DFT results

Crystal; Symmetry; System; Functional; Surface energy [J/m²]
BaMgAu2Al2(11-20) surface; P-3m1; 6.7 Å film; r2SCAN+D4; 1.01